DFT results

V2MnRu5 (I4/mmm, #139) by r²SCAN => second-order elastic constant C11 402 GPa, second-order elastic constant C12 108 GPa, second-order elastic constant C13 236 GPa, second-order elastic constant C33 282 GPa, second-order elastic constant C44 149 GPa, second-order elastic constant C66 65.3 GPa
Ba4Sn2Bi5 (P2/m, #10) by r2SCAN+rVV10 => second-order elastic constant C11 62.1 GPa, second-order elastic constant C12 19.5 GPa, second-order elastic constant C13 31.4 GPa, second-order elastic constant C22 57.4 GPa, second-order elastic constant C23 22.4 GPa, second-order elastic constant C33 64.4 GPa
KCdIrCl6 (P312) by r2SCAN+rVV10 => second-order elastic constant C11 48.1 GPa, second-order elastic constant C12 26.2 GPa, second-order elastic constant C13 16.2 GPa, second-order elastic constant C33 19.7 GPa, second-order elastic constant C44 10.8 GPa, second-order elastic constant C15 -4.9 GPa
NaV2O5 (Pmn21, #31) by r2SCAN+U => second-order elastic constant C44 27.9 GPa, second-order elastic constant C55 70.7 GPa, second-order elastic constant C66 29.7 GPa
NiIn(BO3)2 (P-1) by r2SCAN+U => second-order elastic constant C45 -0.2 GPa, second-order elastic constant C46 -6.2 GPa, second-order elastic constant C56 -21.8 GPa
GaTeF (Pm, #6) by r2SCAN+rVV10 => second-order elastic constant C11 32.3 GPa, second-order elastic constant C12 24.2 GPa, second-order elastic constant C13 15.0 GPa, second-order elastic constant C22 87.9 GPa, second-order elastic constant C23 10.2 GPa, second-order elastic constant C33 82.6 GPa
Cs4Fe2O5 (C2/c, #15) by r2SCAN+U => second-order elastic constant C11 44.7 GPa, second-order elastic constant C12 21.8 GPa, second-order elastic constant C13 32.8 GPa, second-order elastic constant C22 71.2 GPa, second-order elastic constant C23 21.8 GPa, second-order elastic constant C33 51.5 GPa
Sb8Se3 (R-3m, #166) by r2SCAN+rVV10 => second-order elastic constant C11 95.2 GPa, second-order elastic constant C12 30.1 GPa, second-order elastic constant C13 26.1 GPa, second-order elastic constant C33 34.8 GPa, second-order elastic constant C44 32.5 GPa, second-order elastic constant C14 -17.3 GPa
AuS (C2/m) by r2SCAN+rVV10 => second-order elastic constant C44 19.0 GPa, second-order elastic constant C55 15.3 GPa, second-order elastic constant C66 4.7 GPa, second-order elastic constant C15 -9.1 GPa, second-order elastic constant C25 3.8 GPa, second-order elastic constant C35 -7.9 GPa
RuSbP (Pmn21) by r²SCAN => second-order elastic constant C44 140 GPa, second-order elastic constant C55 73.6 GPa, second-order elastic constant C66 127 GPa
Ti5NbAl6 (Immm, #71) by r²SCAN => second-order elastic constant C44 124 GPa, second-order elastic constant C55 89.6 GPa, second-order elastic constant C66 125 GPa
Ba6RhAg (R-3, #148) by r²SCAN => second-order elastic constant C15 2.3 GPa
lead monoselenide (PbSe) (I4/mmm, #139) by r2SCAN+rVV10 (remark: elastically unstable) => second-order elastic constant C11 80.7 GPa, second-order elastic constant C12 46.4 GPa, second-order elastic constant C13 1.9 GPa, second-order elastic constant C33 42.1 GPa, second-order elastic constant C44 -10.0 GPa, second-order elastic constant C66 58.2 GPa
Cs2TeSe4 (C2/m, #12) by r2SCAN+rVV10 => second-order elastic constant C44 8.1 GPa, second-order elastic constant C55 12.1 GPa, second-order elastic constant C66 14.2 GPa, second-order elastic constant C15 -6.6 GPa, second-order elastic constant C25 -4.7 GPa, second-order elastic constant C35 -4.7 GPa
C14H28MnN6O4S2 (P-1, #2) by r2SCAN+rVV10 => second-order elastic constant C44 11.6 GPa, second-order elastic constant C55 8.6 GPa, second-order elastic constant C66 10.9 GPa, second-order elastic constant C14 -3.3 GPa, second-order elastic constant C15 2.4 GPa, second-order elastic constant C16 8.1 GPa
SrPdAgGe2 (I-4m2) by r²SCAN => second-order elastic constant C11 135 GPa, second-order elastic constant C12 36.3 GPa, second-order elastic constant C13 65.3 GPa, second-order elastic constant C33 124 GPa, second-order elastic constant C44 40.3 GPa, second-order elastic constant C66 25.5 GPa
NiRuSi (Pnma, #62) by r²SCAN => second-order elastic constant C44 108 GPa, second-order elastic constant C55 101 GPa, second-order elastic constant C66 127 GPa
antimony(V) fluoride (SbF5) (C2/c, #15) by r2SCAN+rVV10 => second-order elastic constant C11 41.3 GPa, second-order elastic constant C12 7.6 GPa, second-order elastic constant C13 18.2 GPa, second-order elastic constant C22 31.5 GPa, second-order elastic constant C23 0.9 GPa, second-order elastic constant C33 100 GPa
SrCaAg2Sb2 (P-3m1, #164) by r2SCAN+rVV10 => second-order elastic constant C11 127 GPa, second-order elastic constant C12 50.2 GPa, second-order elastic constant C13 24.4 GPa, second-order elastic constant C33 58.7 GPa, second-order elastic constant C44 27.3 GPa, second-order elastic constant C14 5.8 GPa
TiGe2 (Cmcm) by r²SCAN => second-order elastic constant C44 84.2 GPa, second-order elastic constant C55 101 GPa, second-order elastic constant C66 71.9 GPa
LuTiO3 (Cc, #9) by r2SCAN+U => second-order elastic constant C44 94.7 GPa, second-order elastic constant C55 104 GPa, second-order elastic constant C66 70.5 GPa, second-order elastic constant C15 -7.3 GPa, second-order elastic constant C25 -1.5 GPa, second-order elastic constant C35 -6.7 GPa
monoclinic AlNbO4 (C2/m) by r²SCAN => second-order elastic constant C11 305 GPa, second-order elastic constant C12 138 GPa, second-order elastic constant C13 122 GPa, second-order elastic constant C22 355 GPa, second-order elastic constant C23 96.4 GPa, second-order elastic constant C33 363 GPa
CoFe(PO4)2 (P21/m, #11) by r2SCAN+U => second-order elastic constant C46 -2.9 GPa
HfZr2Pd4As4 (Pm, #6) by r²SCAN => second-order elastic constant C44 56.2 GPa, second-order elastic constant C55 49.3 GPa, second-order elastic constant C66 72.1 GPa, second-order elastic constant C15 1.2 GPa, second-order elastic constant C25 1.7 GPa, second-order elastic constant C35 5.9 GPa